DFT results

- rock-salt AmP: r²SCAN incompressibility 70 GPa
- C₂₀H₁₂FeN₈Pd (space group P1̄): r2SCAN+rVV10 incompressibility 25 GPa
- Sc3MgGa2 (space group P-3m1): r²SCAN incompressibility 72 GPa
- Ti₃CuLa₂Sr₂O₁₂ (space group P4/mmm): r²SCAN incompressibility 135 GPa
- C₆H₈BaN₆O₈ (space group P1̄): r2SCAN+rVV10 incompressibility 31 GPa
- NiInSe2 (space group Cc): r²SCAN incompressibility 58 GPa
- LiYS2 (space group R-3m): r²SCAN incompressibility 51 GPa
- V₅Ge (space group Cmmm): r²SCAN incompressibility 187 GPa
- Sn₃Te₂Se (space group P3̄m1): r2SCAN+rVV10 incompressibility 50 GPa
- V₄CrFe₃O₁₆ (space group C2): r2SCAN+U incompressibility 151 GPa
- Ti2CAs (space group P63/mmc): r²SCAN incompressibility 182 GPa
- GaCa₃N₃ (space group P6₃/m): r²SCAN incompressibility 88 GPa